Computed values

[HSE06] C13H14N6O6 (P-1): theoretical Eg (direct) = 4.13 eV, theoretical band gap in the presence of spin-orbit coupling = 4.12 eV
[HSE06] quadruple perovskite DyCu3Fe4O12 (Im-3) (remark: 4f levels left out): theoretical Eg (direct) = 2.06 eV
[HSE06] triclinic C18H28CoN6O12 (P-1): theoretical Eg (direct) = 3.86 eV
[HSE06] tetragonal Cs3RuOF5 (I4mm): theoretical Eg (direct) = 3.28 eV
[HSE06] LiVSi2O6 (C2/c): theoretical Eg (direct) = 3.44 eV
[r²SCAN+rVV10] C2H7N4O5PZn (P21/c): theoretical Eg (direct) = 4.96 eV
[HSE06] monoclinic MnC6O2N6H8 (C2/m): theoretical Eg (direct) = 5.15 eV
[HSE06] monoclinic K3Ba2PaS6 (C2/m): theoretical Eg (direct) = 3.34 eV, theoretical band gap in the presence of spin-orbit coupling = 3.25 eV, theoretical min. direct gap (incl. SOC) = 3.25 eV